{"formula": "Pt5CoSi2Ge", "sg": "#6", "xc": "DFT (PBEsol)", "first-shell ⟨d⟩ at the Pt site [Å]": 2.763}